First-principles data

1. the reaction CH2N* → CH2* + N* on Si-terminated HfSi(210) (axes b < c < a): harmonic transition-state theory on RPBE//rev-vdW-DF2 log10 of the forward rate constant in s⁻¹ at 200 °C -3.4, log10 of the forward rate constant in s⁻¹ at 300 °C -0.4, log10 of the forward rate constant in s⁻¹ at 400 °C 1.7, log10 of the reverse rate constant in s⁻¹ at 300 °C, per site at unit coverages -4.5
2. SiCl3N(CH3)2* → N(CH3)2* + SiCl3* on the Si-terminated TiSi(210) surface (b < c < a): harmonic transition-state theory on RPBE//rev-vdW-DF2 (remark: only an estimate, as no saddle converged; the reactant is unbound in this method, so this means little) log10 of the forward rate constant in s⁻¹ at 200 °C -1.0, log10 of the forward rate constant in s⁻¹ at 300 °C 1.2, log10 of the forward rate constant in s⁻¹ at 400 °C 2.8
3. C2H2(ads) → CHC(ads) + H(ads) on the Ru(10-15) surface: harmonic transition-state theory on RPBE//rev-vdW-DF2 log10 of the forward rate constant in s⁻¹ at 200 °C 12.4, log10 of the forward rate constant in s⁻¹ at 300 °C 12.6, log10 of the forward rate constant in s⁻¹ at 400 °C 12.7, log10 of the reverse rate constant in s⁻¹ at 300 °C, per site at unit coverages 6.9, log10 of the probability of reaction per surface impingement from the gas at 300 °C 0.0
4. reaction Al(CH3)3* → Al(CH3)2* + CH3* on Al-terminated θ-CuAl2(001) precovered with 15.7 Al per nm², 1.46 nm² surface supercell: harmonic transition-state theory on RPBE//rev-vdW-DF2 (remark: the surface itself rearranges; an adsorbed state may be short-lived) log10 of the forward rate constant in s⁻¹ at 200 °C 13.0, log10 of the forward rate constant in s⁻¹ at 300 °C 13.1, log10 of the forward rate constant in s⁻¹ at 400 °C 13.1
5. the reaction CHCHCHC* → CHCHC* + CH* on Al-terminated RuAl(100): harmonic transition-state theory on rev-vdW-DF2 (remark: this method missed its lab check on barriers) log10 of the forward rate constant in s⁻¹ at 200 °C -0.3, log10 of the forward rate constant in s⁻¹ at 300 °C 2.0, log10 of the forward rate constant in s⁻¹ at 400 °C 3.6, log10 of the reverse rate constant in s⁻¹ at 300 °C, per site at unit coverages 6.1
6. reaction Cu(hfac)* + H* → Cu* + Hhfac* on Cu(111), Hhfac: hexafluoroacetylacetone (enol), hfac: hexafluoroacetylacetonate: harmonic transition-state theory on r²SCAN+rVV10//rev-vdW-DF2 (remark: the same calculation in rev-vdW-DF2 missed its lab check on barriers; the saddle has no imaginary mode on a rigid slab; the saddle is only one stage's, and another may be higher; DFT didn't follow the whole path) 200 °C forward rate constant per site at unit coverages, log10(k/s⁻¹) -0.4, 300 °C forward rate constant per site at unit coverages, log10(k/s⁻¹) 1.8, 400 °C forward rate constant per site at unit coverages, log10(k/s⁻¹) 3.4, log10 of the reverse rate constant in s⁻¹ at 300 °C, per site at unit coverages 11.8
7. the reaction Rh(Me-amd)* + H* → Rh* + HMe-amd* on Al/Rh-terminated RhAl(110), HMe-amd: N,N'-dimethylacetamidine, Me-amd: N,N'-dimethylacetamidinate: harmonic transition-state theory on RPBE//rev-vdW-DF2 (remark: the saddle is only one stage's, and another may be higher; a lower path, on which other bonds change too, may exist; DFT didn't follow the whole path) 200 °C forward rate constant per site at unit coverages, log10(k/s⁻¹) 0.6, 300 °C forward rate constant per site at unit coverages, log10(k/s⁻¹) 2.9, 400 °C forward rate constant per site at unit coverages, log10(k/s⁻¹) 4.5, log10 of the reverse rate constant in s⁻¹ at 300 °C, per site at unit coverages 9.7
8. Hf(NH2)Cl* → HfCl* + NH2* on Hf/N-terminated HfN(100): harmonic transition-state theory on optB88-vdW//rev-vdW-DF2 (remark: the same calculation in rev-vdW-DF2 missed its lab check on barriers; the program warned about an electronic state) log10 of the forward rate constant in s⁻¹ at 200 °C -3.4, log10 of the forward rate constant in s⁻¹ at 300 °C -0.5, log10 of the forward rate constant in s⁻¹ at 400 °C 1.4, log10 of the reverse rate constant in s⁻¹ at 300 °C, per site at unit coverages 12.0
9. step in which adsorbed Al(CH3)2 and adsorbed TaCl5 react to give adsorbed Al(CH3)2Cl and adsorbed TaCl4 on Al-terminated Al3Ta(110): harmonic transition-state theory on RPBE//rev-vdW-DF2 200 °C forward rate constant per site at unit coverages, log10(k/s⁻¹) 9.1, 300 °C forward rate constant per site at unit coverages, log10(k/s⁻¹) 9.7, 400 °C forward rate constant per site at unit coverages, log10(k/s⁻¹) 10.1
10. the reaction Ir(acac)* + O* → Ir(CH3C(O)CC(CH3)O)* + OH* on Ir(211), acac: acetylacetonate: harmonic transition-state theory on r²SCAN+rVV10//rev-vdW-DF2 (remark: the same calculation in rev-vdW-DF2 missed its lab check on barriers) 200 °C forward rate constant per site at unit coverages, log10(k/s⁻¹) -4.3, 300 °C forward rate constant per site at unit coverages, log10(k/s⁻¹) -1.2, 400 °C forward rate constant per site at unit coverages, log10(k/s⁻¹) 1.0, log10 of the reverse rate constant in s⁻¹ at 300 °C, per site at unit coverages -2.4
11. the reaction Mo(CH2CHCH2)Cp(CO)2* → MoCp(CO)2* + CH2CHCH2* on Mo(110): harmonic transition-state theory on r²SCAN+rVV10//rev-vdW-DF2 (remark: the same calculation in rev-vdW-DF2 missed its lab check on barriers; it probably has a faster way to split; only an estimate, as no saddle converged) log10 of the forward rate constant in s⁻¹ at 200 °C 11.2, log10 of the forward rate constant in s⁻¹ at 300 °C 11.5, log10 of the forward rate constant in s⁻¹ at 400 °C 11.7, log10 of the reverse rate constant in s⁻¹ at 300 °C, per site at unit coverages -2.0, log10 of the probability of reaction per surface impingement from the gas at 300 °C 0.0
12. reaction Mo((CH3)3CN)2(HN(CH3)2)(NH)* → Mo((CH3)3CN)2(NH)* + HN(CH3)2* on Mo/N-terminated β-Mo2N(001): harmonic transition-state theory on optB88-vdW//rev-vdW-DF2 (remark: the same calculation in rev-vdW-DF2 missed its lab check on barriers) log10 of the forward rate constant in s⁻¹ at 200 °C 10.3, log10 of the forward rate constant in s⁻¹ at 300 °C 10.8, log10 of the forward rate constant in s⁻¹ at 400 °C 11.1, log10 of the reverse rate constant in s⁻¹ at 300 °C, per site at unit coverages 3.0
13. loss of the CH3C(O)CHC(CH2)O ligand from adsorbed Rh(CH3C(O)CHC(CH2)O)(CO)2, giving Rh(CO)2* + CH3C(O)CHC(CH2)O*, on Rh(111): harmonic transition-state theory on r²SCAN+rVV10//rev-vdW-DF2 (remark: the same calculation in rev-vdW-DF2 missed its lab check on barriers; DFT didn't follow the whole path; the slab's lower magnetic state isn't used) log10 of the forward rate constant in s⁻¹ at 200 °C 2.4, log10 of the forward rate constant in s⁻¹ at 300 °C 4.4, log10 of the forward rate constant in s⁻¹ at 400 °C 5.8, log10 of the reverse rate constant in s⁻¹ at 300 °C, per site at unit coverages 6.6
14. reaction between the adsorbates Ti(N(CH3)2)2Cl2 and Al(CH3)2Cl that leaves Ti(N(CH3)2)2Cl and Al(CH3)2Cl2 bound to the aluminum-terminated (110) face of gamma-TiAl: harmonic transition-state theory on optB88-vdW//rev-vdW-DF2 (remark: the same calculation in rev-vdW-DF2 missed its lab check on barriers; close to its periodic image, so may depend on the cell's size; further bonds break past the saddle) 200 °C forward rate constant per site at unit coverages, log10(k/s⁻¹) 3.4, 300 °C forward rate constant per site at unit coverages, log10(k/s⁻¹) 5.0, 400 °C forward rate constant per site at unit coverages, log10(k/s⁻¹) 6.1, log10 of the reverse rate constant in s⁻¹ at 300 °C, per site at unit coverages 3.7
15. AlH3Cl* → AlH3* + Cl* on Al/Ir-terminated IrAl(110): harmonic transition-state theory on optB88-vdW//rev-vdW-DF2 (remark: the same calculation in rev-vdW-DF2 missed its lab check on barriers; a bond is so stretched that an adsorbate may be little more than its pieces) log10 of the forward rate constant in s⁻¹ at 200 °C 4.8, log10 of the forward rate constant in s⁻¹ at 300 °C 6.2, log10 of the forward rate constant in s⁻¹ at 400 °C 7.2, log10 of the reverse rate constant in s⁻¹ at 300 °C, per site at unit coverages 10.0
16. reaction Ni(dmap)2* → Ni(dmap)* + dmap* on Ni(111), dmap: 1-dimethylamino-2-propoxide: harmonic transition-state theory on RPBE//rev-vdW-DF2 (remark: DFT didn't follow the whole path; the reactant is unbound in this method, so this means little) log10 of the forward rate constant in s⁻¹ at 200 °C 4.7, log10 of the forward rate constant in s⁻¹ at 300 °C 6.2, log10 of the forward rate constant in s⁻¹ at 400 °C 7.2
17. SiHF(a) → SiF(a) + H(a) on the Si-terminated (111) face of CoSi2: harmonic transition-state theory on r²SCAN+rVV10//rev-vdW-DF2 (remark: the same calculation in rev-vdW-DF2 missed its lab check on barriers) log10 of the forward rate constant in s⁻¹ at 200 °C 3.2, log10 of the forward rate constant in s⁻¹ at 300 °C 4.9, log10 of the forward rate constant in s⁻¹ at 400 °C 6.2, log10 of the reverse rate constant in s⁻¹ at 300 °C, per site at unit coverages 2.0
18. the reaction Mo(N(CH3)2)* → Mo(CH3NCH2)* + H* on Si-terminated tetragonal MoSi2(112): harmonic transition-state theory on rev-vdW-DF2 (remark: this method missed its lab check on barriers; the barrier may be too low, as DFT didn't follow the whole path) log10 of the forward rate constant in s⁻¹ at 200 °C 8.4, log10 of the forward rate constant in s⁻¹ at 300 °C 9.2, log10 of the forward rate constant in s⁻¹ at 400 °C 9.7, log10 of the reverse rate constant in s⁻¹ at 300 °C, per site at unit coverages 6.7
19. AlCl3 + ScI3 → AlCl3I + ScI2 reaction with all species adsorbed on Al/Sc-terminated Al3Sc(111): harmonic transition-state theory on optB88-vdW//rev-vdW-DF2 (remark: the same calculation in rev-vdW-DF2 missed its lab check on barriers; only an estimate, as no saddle converged; further bonds break past the saddle) 200 °C forward rate constant per site at unit coverages, log10(k/s⁻¹) -1.0, 300 °C forward rate constant per site at unit coverages, log10(k/s⁻¹) 1.5, 400 °C forward rate constant per site at unit coverages, log10(k/s⁻¹) 3.2, log10 of the reverse rate constant in s⁻¹ at 300 °C, per site at unit coverages 13.1
20. CH3CH2C* → CH3CHC* + H* on Co/Si-terminated CoSi(100): harmonic transition-state theory on RPBE//rev-vdW-DF2 log10 of the forward rate constant in s⁻¹ at 200 °C 6.4, log10 of the forward rate constant in s⁻¹ at 300 °C 7.6, log10 of the forward rate constant in s⁻¹ at 400 °C 8.5, log10 of the reverse rate constant in s⁻¹ at 300 °C, per site at unit coverages 8.5
21. dissociation of adsorbed CHNH into CNH* and H* on Si-terminated t-WSi2(112) (tetragonal): harmonic transition-state theory on optB88-vdW//rev-vdW-DF2 (remark: the same calculation in rev-vdW-DF2 missed its lab check on barriers; the surface itself rearranges; the barrier may be too low, as DFT didn't follow the whole path) log10 of the forward rate constant in s⁻¹ at 200 °C 2.4, log10 of the forward rate constant in s⁻¹ at 300 °C 4.2, log10 of the forward rate constant in s⁻¹ at 400 °C 5.5, log10 of the reverse rate constant in s⁻¹ at 300 °C, per site at unit coverages 3.6
22. the reaction Ti(N(CH3)2)2(HCl)(NH)Cl* → Ti(N(CH3)2)2(NH)Cl* + HCl* on N/Ti-terminated TiN(100): harmonic transition-state theory on r²SCAN+rVV10//rev-vdW-DF2 (remark: the same calculation in rev-vdW-DF2 missed its lab check on barriers; freeing the products takes more than this barrier; only an estimate, as no saddle converged; a reactant or product has no intact minimum) log10 of the forward rate constant in s⁻¹ at 200 °C 10.1, log10 of the forward rate constant in s⁻¹ at 300 °C 10.6, log10 of the forward rate constant in s⁻¹ at 400 °C 10.9
23. the reaction CHNH2* → NH2* + CH* on Si-terminated NiSi2(111): harmonic transition-state theory on optB88-vdW//rev-vdW-DF2 (remark: the same calculation in rev-vdW-DF2 missed its lab check on barriers) log10 of the forward rate constant in s⁻¹ at 200 °C 1.6, log10 of the forward rate constant in s⁻¹ at 300 °C 3.5, log10 of the forward rate constant in s⁻¹ at 400 °C 4.8, log10 of the reverse rate constant in s⁻¹ at 300 °C, per site at unit coverages -1.5
24. CH3C(C)CH2* → CH3C(C)CH* + H* on Al/Co-terminated CoAl(110): harmonic transition-state theory on r²SCAN+rVV10//rev-vdW-DF2 (remark: the same calculation in rev-vdW-DF2 missed its lab check on barriers; the slab's lower magnetic state isn't used) log10 of the forward rate constant in s⁻¹ at 200 °C 5.9, log10 of the forward rate constant in s⁻¹ at 300 °C 7.1, log10 of the forward rate constant in s⁻¹ at 400 °C 8.0, log10 of the reverse rate constant in s⁻¹ at 300 °C, per site at unit coverages 5.2
25. the reaction Nb(CH3)3Cl2* + H* → Nb(CH3)3Cl* + HCl* on Si-terminated NbSi2(10-12): harmonic transition-state theory on r²SCAN+rVV10//rev-vdW-DF2 (remark: the same calculation in rev-vdW-DF2 missed its lab check on barriers; a lower path, on which other bonds change too, may exist) 200 °C forward rate constant per site at unit coverages, log10(k/s⁻¹) -5.8, 300 °C forward rate constant per site at unit coverages, log10(k/s⁻¹) -2.3, 400 °C forward rate constant per site at unit coverages, log10(k/s⁻¹) 0.1, log10 of the reverse rate constant in s⁻¹ at 300 °C, per site at unit coverages 3.7
26. H loss from Ta(NH3)* to give Ta(NH2)* and H* on the N-terminated (10-11) facet of epsilon-TaN: harmonic transition-state theory on RPBE//rev-vdW-DF2 (remark: the barrier may be too low, as DFT didn't follow the whole path) log10 of the forward rate constant in s⁻¹ at 200 °C 10.1, log10 of the forward rate constant in s⁻¹ at 300 °C 10.5, log10 of the forward rate constant in s⁻¹ at 400 °C 10.8, log10 of the reverse rate constant in s⁻¹ at 300 °C, per site at unit coverages 0.6
27. the reaction CHOH* → HCO* + H* on Co(0001): harmonic transition-state theory on RPBE//rev-vdW-DF2 log10 of the forward rate constant in s⁻¹ at 200 °C 7.0, log10 of the forward rate constant in s⁻¹ at 300 °C 8.1, log10 of the forward rate constant in s⁻¹ at 400 °C 8.9, log10 of the reverse rate constant in s⁻¹ at 300 °C, per site at unit coverages 4.5
28. reaction CHOH* → CH* + OH* on Ni-terminated δ-Ni2Si(100) (axes b < a < c): harmonic transition-state theory on r²SCAN+rVV10//rev-vdW-DF2 (remark: the same calculation in rev-vdW-DF2 missed its lab check on barriers) log10 of the forward rate constant in s⁻¹ at 200 °C 4.6, log10 of the forward rate constant in s⁻¹ at 300 °C 6.1, log10 of the forward rate constant in s⁻¹ at 400 °C 7.1, log10 of the reverse rate constant in s⁻¹ at 300 °C, per site at unit coverages -2.0
29. the reaction CH3CH2CH2CH2* → CH3CH2CH2CH* + H* on Ni/Si-terminated NiSi(010) (axes b < a < c): harmonic transition-state theory on rev-vdW-DF2 (remark: this method missed its lab check on barriers) log10 of the forward rate constant in s⁻¹ at 200 °C -0.5, log10 of the forward rate constant in s⁻¹ at 300 °C 1.9, log10 of the forward rate constant in s⁻¹ at 400 °C 3.6, log10 of the reverse rate constant in s⁻¹ at 300 °C, per site at unit coverages 0.8
30. CHOH* → COH* + H* on Al/Ni-terminated NiAl(110): harmonic transition-state theory on optB88-vdW//rev-vdW-DF2 (remark: the same calculation in rev-vdW-DF2 missed its lab check on barriers) log10 of the forward rate constant in s⁻¹ at 200 °C 5.4, log10 of the forward rate constant in s⁻¹ at 300 °C 6.9, log10 of the forward rate constant in s⁻¹ at 400 °C 8.0, log10 of the reverse rate constant in s⁻¹ at 300 °C, per site at unit coverages 6.1
31. formation of AlF* and CH3CH(CH2)CH3* from Al(CH3CH(CH2)CH3)F* on the Al3Ti(110) surface terminated by aluminum: harmonic transition-state theory on r²SCAN+rVV10//rev-vdW-DF2 (remark: the same calculation in rev-vdW-DF2 missed its lab check on barriers) log10 of the forward rate constant in s⁻¹ at 200 °C 6.2, log10 of the forward rate constant in s⁻¹ at 300 °C 7.6, log10 of the forward rate constant in s⁻¹ at 400 °C 8.6, log10 of the reverse rate constant in s⁻¹ at 300 °C, per site at unit coverages 13.1
32. SiI3CH2CHCH2* → CH2CHCH2* + SiI3* reaction on silicon-terminated PtSi(011) (axes b < a < c): harmonic transition-state theory on optB88-vdW//rev-vdW-DF2 (remark: the same calculation in rev-vdW-DF2 missed its lab check on barriers; a much lower path may exist; only an estimate, as no saddle converged) log10 of the forward rate constant in s⁻¹ at 200 °C -0.4, log10 of the forward rate constant in s⁻¹ at 300 °C 2.2, log10 of the forward rate constant in s⁻¹ at 400 °C 4.0, log10 of the probability of reaction per surface impingement from the gas at 300 °C -0.4